Computed values

formula & space group & functional & average of the 6 shortest interatomic distances from the Tl site [Å] \\
\hline
monoclinic TlRbSb$_2$S$_4$ & C2, no. 5 & r²SCAN & 3.299 \\